First-principles data

1. surface-bound CH2CNH on aluminum-terminated NiAl(100): optB88-vdW//rev-vdW-DF2 (remark: the same calculation in rev-vdW-DF2 missed its lab check on binding energies) Gibbs adsorption energy within the harmonic approximation at 200 °C and 10 Pa -2.03 eV, Gibbs adsorption energy within the harmonic approximation at 300 °C and 10 Pa -1.74 eV, Gibbs adsorption energy within the harmonic approximation at 400 °C and 10 Pa -1.45 eV
2. acetylacetone (Hacac) adsorbed on the Rh(100) surface, Hacac: acetylacetone (enol): rev-vdW-DF2 (remark: this method missed its lab check on binding energies) Gibbs adsorption energy within the harmonic approximation at 200 °C and 10 Pa -0.65 eV, Gibbs adsorption energy within the harmonic approximation at 300 °C and 10 Pa -0.33 eV, Gibbs adsorption energy within the harmonic approximation at 400 °C and 10 Pa -0.02 eV